First-principles data

* Cu2SiS3 [P21/c]: DFT-PBEsol PBEsol orientation-averaged coefficient of linear thermal expansion α at 300 K in the full quasiharmonic approximation 10.3 ppm/°C, fraction of the positive expansion contribution compensated by NTE modes (mode Grüneisen parameter γi < 0) at 300 K, calculated with PBEsol 6 %, PBEsol minimum directional coefficient of linear thermal expansion α_min at 300 K 2.8 ppm/°C, largest eigenvalue of the PBEsol thermal expansion tensor αij at 300 K 17.6 ppm/°C
* Fe5Pd7 [C2/m]: DFT-PBEsol PBEsol orientation-averaged coefficient of linear thermal expansion α at 300 K in the full quasiharmonic approximation 11.2 ppm/°C, fraction of the positive expansion contribution compensated by NTE modes (mode Grüneisen parameter γi < 0) at 300 K, calculated with PBEsol 0.00 %